formula  method  remark  result
V2B3 (010) (Cmcm) on a NdSe (100) (Fm-3m) substrate  r2SCAN+rVV10  -  interface separation energy 1.76 J/m2; shortest distance across the interface 2.45 Å; work function difference (film minus the substrate) 1.55 eV
Al (111) (Fm-3m) on a ZnPtF6 (01-12) (R-3) substrate  r2SCAN+rVV10  this method failed a lab check: work of separation  interface separation energy 2.62 J/m2
Cu (100) (Fm-3m) on a PdS2 (001) (Pbca) substrate  r2SCAN+rVV10  this method failed a lab check: work of separation  interface separation energy 1.30 J/m2
F-43m ThNiSn(110) on I-42d CuInS2(110)  r2SCAN+rVV10  -  interface separation energy 1.74 J/m2; shortest distance across the interface 2.42 Å; interfacial dipole -1.11 eV
RbDyO2 (0001) (R-3m) on a WSe2 (0001) (P6_3/mmc) substrate  r2SCAN+rVV10  -  interface separation energy 0.297 J/m2; shortest distance across the interface 3.74 Å; interfacial dipole -2.61 eV
P21/m HfSe3(10-1) on Pn-3m Cu2O(110), fit 2  r2SCAN+rVV10  -  interface separation energy 0.974 J/m2; shortest distance across the interface 2.28 Å; interfacial dipole 0.504 eV
BaS (100) (Fm-3m) on a ZrO2 (001) (P4_2/nmc) substrate  r2SCAN+rVV10  -  interface separation energy 0.630 J/m2; shortest distance across the interface 2.59 Å; interfacial dipole -1.14 eV
Ni3P (110) (I-4) on a SiC (110) (F-43m) substrate  r2SCAN+rVV10  this method failed a lab check: work of separation  interface separation energy 2.63 J/m2
P4mm BaTiO3(100) on I4/mmm SrO2(001)  r2SCAN+rVV10  -  interface separation energy 0.693 J/m2
CrO2 (101) (P4_2/mnm) on a MnGa (101) (P4/mmm) substrate  r2SCAN+rVV10  -  interface separation energy 2.34 J/m2; shortest distance across the interface 1.82 Å; work function difference (film minus the substrate) 1.14 eV
YSi (010) (Cmcm) on a TeO2 (101) (P4_12_12) substrate, coincidence cell 2  r2SCAN+rVV10  this method failed a lab check: work of separation  interface separation energy 3.23 J/m2
TiGe2 (111) (Fddd) on an Ag3Sn (100) (Pmmn) substrate  r2SCAN+rVV10  -  interface separation energy 1.21 J/m2; shortest distance across the interface 2.56 Å; work function difference (film minus the substrate) -0.179 eV
Pd (110) (Fm-3m) on a ZnGeAs2 (110) (I-42d) substrate  r2SCAN+rVV10  this method failed a lab check: work of separation  interface separation energy 3.12 J/m2
V2C (010) (Pbcn) on a Co (111) (Fm-3m) substrate  r2SCAN+rVV10  -  interface separation energy 4.73 J/m2; shortest distance across the interface 1.99 Å; work function difference (film minus the substrate) -1.47 eV
Sm2O2Te (101) (I4/mmm) on a La2O3 (01-11) (P-3m1) substrate  r2SCAN+rVV10  -  interface separation energy 1.29 J/m2; shortest distance across the interface 2.33 Å; interfacial dipole 0.00719 eV
ZnCl2 (010) (Pna2_1) on a SrS2 (001) (I4/mcm) substrate, coincidence cell 2  r2SCAN+rVV10  -  interface separation energy 1.00 J/m2; shortest distance across the interface 2.26 Å; interfacial dipole -0.0169 eV
MgS (100) (Fm-3m) on a CaMoO4 (001) (I4_1/a) substrate  r2SCAN+rVV10  -  interface separation energy 1.04 J/m2; shortest distance across the interface 2.07 Å; interfacial dipole 0.157 eV
LaGa2 (10-11) (P6/mmm) on a SrZrO3 (110) (Pm-3m) substrate  r2SCAN+rVV10  this method failed a lab check: work of separation  interface separation energy 1.51 J/m2
Re (0001) (P6_3/mmc) on an AgScO2 (0001) (R-3m) substrate  r2SCAN+rVV10  this method failed a lab check: work of separation  interface separation energy 2.18 J/m2
ScSb (100) (Fm-3m) on a LaSeF (10-10) (P6_3/mmc) substrate  r2SCAN+rVV10  this method failed a lab check: work of separation  interface separation energy 0.876 J/m2
Fd-3m Gd2Ti2O7(110) on I-42d CuGaS2(110)  r2SCAN+rVV10  -  interface separation energy 0.779 J/m2; shortest distance across the interface 1.87 Å; interfacial dipole -1.35 eV
F-43m CdS(110) on R-3m KLaTe2(10-14)  r2SCAN+rVV10  -  interface separation energy 0.457 J/m2; shortest distance across the interface 2.77 Å; interfacial dipole 1.15 eV
GaSe (0001) (P6_3/mmc) on a BaS (100) (Fm-3m) substrate  r2SCAN+rVV10  -  interface separation energy 0.298 J/m2; shortest distance across the interface 3.69 Å; interfacial dipole 0.247 eV
Te2O5 (001) (P2_1) on a Te2SO7 (110) (Pmn2_1) substrate  r2SCAN+rVV10  -  interface separation energy 0.643 J/m2; shortest distance across the interface 2.06 Å; interfacial dipole -0.535 eV